compound & case & functional & remark & ⁷¹Ga quadrupolar coupling constant C_Q [MHz] & η (EFG) \\
\hline
In-Ga-O in the amorphous phase (In:Ga at. ratio 1:1) & Ga atom (bonded to 4 O; 3.73 Å from the defect) at an O vacancy (charge +2; the missing O was bonded to 1 In and 2 Ga; nearest metals In at 2.4 Å, Ga at 2.9 Å, In at 3.3 Å, Ga at 3.4 Å and Ga at 3.5 Å) & r²SCAN & such values missed their lab check; a learned potential made the glass; includes a lasting rearrangement of the glass & 8.6 & 0.67 \\